First-principles data

DFT (r2SCAN) gives AuMgY (#189) a mean Bader charge on yttrium atoms of 1.66 e, a mean Bader charge on magnesium atoms of 1.39 e and a mean Bader charge on gold atoms of -3.04 e.
DFT (r2SCAN) gives Ba3Ga4Rh2 (#12) a mean Bader charge on barium atoms of 1.15 e, a mean Bader charge on rhodium atoms of -1.00 e and a mean Bader charge on gallium atoms of -0.36 e.
DFT (r2SCAN) predicts that Ca2In2NSr2 (#141) has a mean Bader charge on strontium atoms of 1.27 e, a mean Bader charge on calcium atoms of 1.35 e, a mean Bader charge on indium atoms of -1.57 e and a mean Bader charge on nitrogen atoms of -2.08 e.
DFT (r2SCAN) gives MoW6 (#148) a mean Bader charge on tungsten atoms of -0.03 e and a mean Bader charge on molybdenum atoms of 0.16 e.